Simulation summary

At the r2SCAN+rVV10 level, CdZn2O3 (space group Cc, monoclinic) shows a shear modulus of 28 GPa and an elastic modulus of 79 GPa.
According to r2SCAN+rVV10, Cu2GeSeS2 (space group Cc, monoclinic) has a shear modulus of 34 GPa and an elastic modulus of 90 GPa.
At the r2SCAN+rVV10 level, LiSmTe2 (space group R-3m) shows a shear modulus of 21 GPa and an elastic modulus of 52 GPa.
At the r2SCAN+rVV10 level, Mg3Te2S (space group Cc, monoclinic) shows a shear modulus of 15 GPa and an elastic modulus of 41 GPa.